First-principles data

YHBr$_3$ in #13 by r2SCAN+rVV10 shifted to the HSE06 gap => zero-frequency electronic refractive index 1.77, optical permittivity ε$_{opt}$ 3.12, n at 589 nm 1.81, birefringence in the long-wavelength limit 0.048, refractive-index anisotropy at 589 nm 0.052, constringence 28
NiMnTe$_6$ in #148 by r2SCAN => Ni 3d contribution to N(E$_F$) in states per eV per Ni atom 0.51, Mn 3d contribution to N(E$_F$) in states per eV per Mn atom 0.49, Te 5s contribution to N(E$_F$) in states per eV per Te atom 0.019, Te 5p contribution to N(E$_F$) in states per eV per Te atom 0.54
Ca4Fe3CrO10 in P21/c by r2SCAN+U => elastic tensor component C$_{46}$ 0.4 GPa
La$_2$CuSbS$_5$ in #46 by r2SCAN => electron effective mass along a 0.49 m0, b-axis electron effective mass 1.1 m0, conduction-band effective mass along c 3.8 m0
CsRbOsF6 in P312 by r2SCAN => shortest Os–F distance 1.96 Å, shortest Rb–F distance 2.76 Å, shortest Cs–F distance 3.04 Å
Zr6AgIn5 in Cmmm by r2SCAN => volume 21.6 Å³/atom
Tl3Sr2USe6 in C2/m, #12 by r2SCAN+rVV10 => ΔH$_f$ -1.40 eV/atom
Sr$_2$RhPt$_3$Zn$_4$ in #115 by r2SCAN => shear modulus of elasticity 29.4 GPa, Young's modulus of elasticity 80.3 GPa, transverse contraction ratio 0.36, density 9.69 g/cm³, bulk modulus of elasticity 97.5 GPa, A$_U$ 0.66
YPt$_2$ZnAl in #119 by r2SCAN => calculated SOC-corrected band gap 0.00 eV
TaNb$_6$Ge in #166 by r2SCAN => electric field gradient V$_{zz}$ at Ta -1.98 ×10²¹ V/m², electric field gradient asymmetry η at the tantalum nucleus 0.00, magnitude of the Ta quadrupole coupling constant 152 MHz, highest NQR transition frequency for Ta 32.5 MHz, electric field gradient V$_{zz}$ at Ge -1.96 ×10²¹ V/m², electric field gradient asymmetry η at the germanium nucleus 0.00
Sr$_2$Pd$_6$AuGe in #12 by r2SCAN => volume-normalized absorption cross section of a small nanosphere in water (400–700 nm) 19 μm²/μm³, volume-normalized absorption cross section of a small nanosphere in water (700–1350 nm) 6.2 μm²/μm³
Th5Sb4As in R-3m by r2SCAN+rVV10 => reflection dip wavelength λ$_{dip}$ 690 nm, reflectivity at the dip 23 %